{"formula": "a-InGaZnO4 at a low density of 5.24 g/cm³", "case": "In atom (neighbours O at 2.06, 2.07, 2.16, 2.17 and 2.25 Å; nearest metal Ga at 2.91 Å; 6.5 Å from the defect) at an O vacancy (charge +1; the missing O was bonded to 2 In and 1 Ga; nearest metals In at 2.4 Å, In at 2.5 Å, Ga at 3.1 Å, Ga at 3.1 Å and In at 3.5 Å)", "xc": "DFT-r2SCAN", "remark": "not checked against measurements; a learned potential made the glass; this method's Ga and In couplings were 30 to 70% too small in two measured radicals; the isotropic part lacks core polarization; this form is never the stable one in HSE06", "¹¹⁵In isotropic hyperfine coupling constant [MHz]": 113, "smallest-magnitude principal value of the ¹¹⁵In hyperfine tensor [MHz]": 111, "¹¹⁵In A-tensor principal value (middle by absolute value) [MHz]": 112, "principal value of A(¹¹⁵In) with the largest magnitude [MHz]": 117}
{"formula": "amorphous InGaO_x (In/Ga = 2/1)", "case": "In atom (neighbours O at 2.11, 2.19, 2.21, 2.23, 2.25, 2.28 and 2.51 Å; nearest metal Ga at 3.02 Å; 3.18 Å from the defect) at interstitial H (charge 0; as H on metal; nearest metals In at 2.1 Å, Ga at 2.7 Å, In at 2.8 Å, In at 3.2 Å and Ga at 3.2 Å)", "xc": "DFT-r2SCAN", "remark": "a learned potential made the glass; the structure isn't a minimum in HSE06; this method's Ga and In couplings were 30 to 70% too small in two measured radicals; the isotropic part lacks core polarization; this form is never the stable one in HSE06", "¹¹⁵In isotropic hyperfine coupling constant [MHz]": -32.8, "smallest-magnitude principal value of the ¹¹⁵In hyperfine tensor [MHz]": -32.1, "¹¹⁵In A-tensor principal value (middle by absolute value) [MHz]": -32.7, "principal value of A(¹¹⁵In) with the largest magnitude [MHz]": -33.4}
{"formula": "amorphous In-Ga-Zn-O (In:Ga:Zn = 3:2:1)", "case": "In atom (neighbours O at 2.07, 2.09, 2.12 and 2.40 Å; nearest metal Ga at 2.92 Å; 2.31 Å from the defect) with the most spin in its sphere at an O vacancy holding one H (charge 0; as H on metal; the missing O was bonded to 3 In; nearest metals In at 2.0 Å, In at 2.3 Å, In at 2.5 Å, In at 3.0 Å and In at 3.5 Å)", "xc": "LAK on r2SCAN geometries", "remark": "not checked against measurements; a learned potential made the glass; it may ionize in a larger cell; the isotropic part lacks core polarization; this form is never the stable one in HSE06", "¹¹⁵In isotropic hyperfine coupling constant [MHz]": 2589, "smallest-magnitude principal value of the ¹¹⁵In hyperfine tensor [MHz]": 2522, "¹¹⁵In A-tensor principal value (middle by absolute value) [MHz]": 2525, "principal value of A(¹¹⁵In) with the largest magnitude [MHz]": 2720}
{"formula": "amorphous In-Ga-Zn-O (In:Ga:Zn = 5:1:6)", "case": "In atom (neighbours O at 2.12, 2.17, 2.18, 2.18, 2.24 and 2.24 Å; nearest metal Zn at 2.88 Å; 3.36 Å from the defect) at interstitial H (charge 0; as H on metal; nearest metals Zn at 1.7 Å, In at 2.5 Å, Zn at 3.1 Å, In at 3.1 Å and In at 3.3 Å)", "xc": "DFT-r2SCAN", "remark": "a learned potential made the glass; the structure isn't a minimum in HSE06; this method's Ga and In couplings were 30 to 70% too small in two measured radicals; the isotropic part lacks core polarization; this form is never the stable one in HSE06", "¹¹⁵In isotropic hyperfine coupling constant [MHz]": -45.6, "smallest-magnitude principal value of the ¹¹⁵In hyperfine tensor [MHz]": -44.0, "¹¹⁵In A-tensor principal value (middle by absolute value) [MHz]": -45.3, "principal value of A(¹¹⁵In) with the largest magnitude [MHz]": -47.5}
{"formula": "amorphous In-Ga-Zn-O (In:Ga:Zn = 1:1:2)", "case": "In atom (neighbours O at 2.10, 2.11, 2.27 and 2.31 Å; nearest metal Zn at 3.11 Å; 1.95 Å from the defect) with the most spin in its sphere at an O vacancy (charge +1; the missing O was bonded to 2 In and 2 Zn; nearest metals In at 2.0 Å, Zn at 2.0 Å, In at 2.5 Å, Zn at 2.6 Å and Zn at 3.5 Å)", "xc": "HSE06 on r2SCAN geometries", "remark": "not checked against measurements; a learned potential made the glass; this method's Ga and In couplings were 30 to 70% too small in two measured radicals; the isotropic part lacks core polarization; this form is never the stable one in HSE06", "¹¹⁵In isotropic hyperfine coupling constant [MHz]": 4882, "smallest-magnitude principal value of the ¹¹⁵In hyperfine tensor [MHz]": 4765, "¹¹⁵In A-tensor principal value (middle by absolute value) [MHz]": 4766, "principal value of A(¹¹⁵In) with the largest magnitude [MHz]": 5116}
{"formula": "amorphous In-Ga-Zn-O (In:Ga:Zn = 1:2:1)", "case": "In atom (neighbours O at 2.12, 2.13 and 2.14 Å; nearest metal In at 3.14 Å; 1.74 Å from the defect) with the most spin in its sphere at an O vacancy (charge +1; the missing O was bonded to 1 In and 2 Ga; nearest metals In at 1.7 Å, Ga at 2.0 Å, Ga at 2.0 Å, Ga at 3.6 Å and Ga at 3.8 Å)", "xc": "LAK on r2SCAN geometries", "remark": "not checked against measurements; a learned potential made the glass; the isotropic part lacks core polarization; this form is never the stable one in HSE06", "¹¹⁵In isotropic hyperfine coupling constant [MHz]": 6044, "smallest-magnitude principal value of the ¹¹⁵In hyperfine tensor [MHz]": 5942, "¹¹⁵In A-tensor principal value (middle by absolute value) [MHz]": 5946, "principal value of A(¹¹⁵In) with the largest magnitude [MHz]": 6243}
{"formula": "amorphous In-Ga-Zn oxide (In:Ga:Zn = 1:3:2)", "case": "In atom (neighbours O at 2.04, 2.10, 2.14, 2.15 and 2.23 Å; nearest metal Ga at 3.01 Å; 4.62 Å from the defect) at an O vacancy (charge +1; the missing O was bonded to 1 In and 2 Ga; nearest metals Ga at 1.8 Å, Ga at 1.8 Å, In at 2.5 Å, Ga at 3.0 Å and Zn at 3.2 Å)", "xc": "LAK on r2SCAN geometries", "remark": "not checked against measurements; a learned potential made the glass; the isotropic part lacks core polarization; this form is never the stable one in HSE06", "¹¹⁵In isotropic hyperfine coupling constant [MHz]": 26.6, "smallest-magnitude principal value of the ¹¹⁵In hyperfine tensor [MHz]": 25.2, "¹¹⁵In A-tensor principal value (middle by absolute value) [MHz]": 25.4, "principal value of A(¹¹⁵In) with the largest magnitude [MHz]": 29.2}
{"formula": "amorphous InGaO_x (In/Ga = 1/2)", "case": "In atom (neighbours O at 2.09, 2.17, 2.17, 2.19 and 2.26 Å; nearest metal Ga at 3.04 Å; 2.43 Å from the defect) at an O vacancy (charge +1; the missing O was bonded to 2 In and 1 Ga; nearest metals Ga at 1.9 Å, In at 2.1 Å, In at 2.4 Å, Ga at 3.0 Å and Ga at 3.4 Å)", "xc": "HSE06 on r2SCAN geometries", "remark": "not checked against measurements; a learned potential made the glass; this method's Ga and In couplings were 30 to 70% too small in two measured radicals; the isotropic part lacks core polarization; this form is never the stable one in HSE06", "¹¹⁵In isotropic hyperfine coupling constant [MHz]": 53.5, "smallest-magnitude principal value of the ¹¹⁵In hyperfine tensor [MHz]": 51.2, "¹¹⁵In A-tensor principal value (middle by absolute value) [MHz]": 52.1, "principal value of A(¹¹⁵In) with the largest magnitude [MHz]": 57.3}
{"formula": "amorphous In-Ga-Zn-O (In:Ga:Zn = 3:1:2)", "case": "In atom (neighbours O at 2.12, 2.12, 2.12, 2.22, 2.22 and 2.33 Å; nearest metal Ga at 3.03 Å; 4.39 Å from the defect) at an O vacancy (charge +1; the missing O was bonded to 2 In, 1 Ga and 1 Zn; nearest metals Ga at 1.8 Å, In at 2.2 Å, In at 2.6 Å, Zn at 2.7 Å and Ga at 3.7 Å)", "xc": "LAK on r2SCAN geometries", "remark": "not checked against measurements; a learned potential made the glass; it may ionize in a larger cell; the isotropic part lacks core polarization; this form is never the stable one in HSE06", "¹¹⁵In isotropic hyperfine coupling constant [MHz]": 118, "smallest-magnitude principal value of the ¹¹⁵In hyperfine tensor [MHz]": 116, "¹¹⁵In A-tensor principal value (middle by absolute value) [MHz]": 117, "principal value of A(¹¹⁵In) with the largest magnitude [MHz]": 121}
{"formula": "amorphous In-Ga-Zn oxide (In:Ga:Zn = 5:1:3)", "case": "In atom (neighbours O at 2.09, 2.13, 2.15, 2.24 and 2.25 Å; nearest metal Zn at 3.22 Å; 2.18 Å from the defect) at an O vacancy (charge +1; the missing O was bonded to 2 In and 2 Zn; nearest metals Zn at 1.7 Å, In at 2.1 Å, In at 2.2 Å, Zn at 2.9 Å and Zn at 3.4 Å)", "xc": "DFT-r2SCAN", "remark": "not checked against measurements; a learned potential made the glass; the structure isn't a minimum in HSE06; it may ionize in a larger cell; this method's Ga and In couplings were 30 to 70% too small in two measured radicals; the isotropic part lacks core polarization; this form is never the stable one in HSE06", "¹¹⁵In isotropic hyperfine coupling constant [MHz]": 216, "smallest-magnitude principal value of the ¹¹⁵In hyperfine tensor [MHz]": 198, "¹¹⁵In A-tensor principal value (middle by absolute value) [MHz]": 200, "principal value of A(¹¹⁵In) with the largest magnitude [MHz]": 250}
{"formula": "amorphous In-Ga-Zn oxide (In:Ga:Zn = 3:1:1)", "case": "In atom (neighbours O at 2.12, 2.15, 2.15, 2.17 and 2.34 Å; nearest metal In at 3.13 Å; 2.12 Å from the defect) with the most spin in its sphere at an O vacancy (charge +1; the missing O was bonded to 3 In and 1 Zn; nearest metals In at 2.1 Å, In at 2.3 Å, Zn at 2.6 Å, In at 2.7 Å and Zn at 2.9 Å)", "xc": "HSE06 on r2SCAN geometries", "remark": "not checked against measurements; a learned potential made the glass; it may ionize in a larger cell; this method's Ga and In couplings were 30 to 70% too small in two measured radicals; the isotropic part lacks core polarization; this form is never the stable one in HSE06", "¹¹⁵In isotropic hyperfine coupling constant [MHz]": 1590, "smallest-magnitude principal value of the ¹¹⁵In hyperfine tensor [MHz]": 1555, "¹¹⁵In A-tensor principal value (middle by absolute value) [MHz]": 1557, "principal value of A(¹¹⁵In) with the largest magnitude [MHz]": 1659}
{"formula": "amorphous InZnO_x (In/Zn = 1/2)", "case": "In atom (neighbours O at 2.08, 2.14, 2.15, 2.15 and 2.27 Å; nearest metal Zn at 3.05 Å; 4.98 Å from the defect) at an O vacancy (charge +1; the missing O was bonded to 1 In and 2 Zn; nearest metals Zn at 1.9 Å, In at 2.0 Å, Zn at 2.9 Å, Zn at 3.3 Å and Zn at 3.4 Å)", "xc": "DFT-r2SCAN", "remark": "not checked against measurements; a learned potential made the glass; it may ionize in a larger cell; this method's Ga and In couplings were 30 to 70% too small in two measured radicals; the isotropic part lacks core polarization; this form is never the stable one in HSE06", "¹¹⁵In isotropic hyperfine coupling constant [MHz]": 62.5, "smallest-magnitude principal value of the ¹¹⁵In hyperfine tensor [MHz]": 61.2, "¹¹⁵In A-tensor principal value (middle by absolute value) [MHz]": 61.4, "principal value of A(¹¹⁵In) with the largest magnitude [MHz]": 64.9}
{"formula": "amorphous InZnO_x (In/Zn = 1/5)", "case": "In atom (neighbours O at 2.06, 2.13, 2.18, 2.18 and 2.19 Å; nearest metal Zn at 2.94 Å; 4.95 Å from the defect) at an O vacancy (charge +1; the missing O was bonded to 1 In and 3 Zn; nearest metals Zn at 1.3 Å, Zn at 1.7 Å, Zn at 2.3 Å, In at 2.6 Å and Zn at 3.3 Å)", "xc": "LAK on r2SCAN geometries", "remark": "not checked against measurements; a learned potential made the glass; it may ionize in a larger cell; the isotropic part lacks core polarization; this form is never the stable one in HSE06", "¹¹⁵In isotropic hyperfine coupling constant [MHz]": 80.0, "smallest-magnitude principal value of the ¹¹⁵In hyperfine tensor [MHz]": 77.0, "¹¹⁵In A-tensor principal value (middle by absolute value) [MHz]": 78.0, "principal value of A(¹¹⁵In) with the largest magnitude [MHz]": 86.0}
{"formula": "amorphous InZnO_x (In/Zn = 1/3)", "case": "In atom (neighbours O at 2.07, 2.10, 2.13, 2.19 and 2.27 Å; nearest metal Zn at 2.98 Å; 4.03 Å from the defect) at an O vacancy (charge +1; the missing O was bonded to 2 In and 2 Zn; nearest metals Zn at 1.8 Å, In at 2.1 Å, Zn at 2.2 Å, In at 2.9 Å and Zn at 3.0 Å)", "xc": "DFT-r2SCAN", "remark": "not checked against measurements; a learned potential made the glass; it may ionize in a larger cell; this method's Ga and In couplings were 30 to 70% too small in two measured radicals; the isotropic part lacks core polarization; this form is never the stable one in HSE06", "¹¹⁵In isotropic hyperfine coupling constant [MHz]": 53.6, "smallest-magnitude principal value of the ¹¹⁵In hyperfine tensor [MHz]": 51.9, "¹¹⁵In A-tensor principal value (middle by absolute value) [MHz]": 52.4, "principal value of A(¹¹⁵In) with the largest magnitude [MHz]": 56.5}
{"formula": "In2O3 in the amorphous phase", "case": "In atom (neighbours O at 2.07, 2.09, 2.17, 2.18 and 2.30 Å; nearest metal In at 3.14 Å; 5.12 Å from the defect) at an O vacancy holding one H (charge 0; as H on metal; the missing O was bonded to 3 In; nearest metals In at 1.6 Å, In at 2.1 Å, In at 2.4 Å, In at 3.1 Å and In at 3.8 Å)", "xc": "LAK on r2SCAN geometries", "remark": "not checked against measurements; a learned potential made the glass; the isotropic part lacks core polarization; this form is never the stable one in HSE06", "¹¹⁵In isotropic hyperfine coupling constant [MHz]": 100, "smallest-magnitude principal value of the ¹¹⁵In hyperfine tensor [MHz]": 96.0, "¹¹⁵In A-tensor principal value (middle by absolute value) [MHz]": 97.0, "principal value of A(¹¹⁵In) with the largest magnitude [MHz]": 106}
{"formula": "amorphous In-Ga-Zn-O (In:Ga:Zn = 2:1:1)", "case": "In atom (neighbours O at 2.07, 2.15, 2.18, 2.19 and 2.27 Å; nearest metal In at 3.15 Å; 2.11 Å from the defect) at an O vacancy (charge +1; the missing O was bonded to 2 In and 1 Ga; nearest metals In at 2.0 Å, In at 2.1 Å, Ga at 2.8 Å, Zn at 3.7 Å and Ga at 3.8 Å)", "xc": "DFT-r2SCAN", "remark": "not checked against measurements; a learned potential made the glass; this method's Ga and In couplings were 30 to 70% too small in two measured radicals; the isotropic part lacks core polarization; this form is never the stable one in HSE06", "¹¹⁵In isotropic hyperfine coupling constant [MHz]": 529, "smallest-magnitude principal value of the ¹¹⁵In hyperfine tensor [MHz]": 505, "¹¹⁵In A-tensor principal value (middle by absolute value) [MHz]": 506, "principal value of A(¹¹⁵In) with the largest magnitude [MHz]": 577}